Simulation summary

Task: estimate the DFT (r2SCAN) result for hexagonal Th4Pa3Tc3 in #186.
Answer: modulus of rigidity (G) 31 GPa and Young's modulus E 82 GPa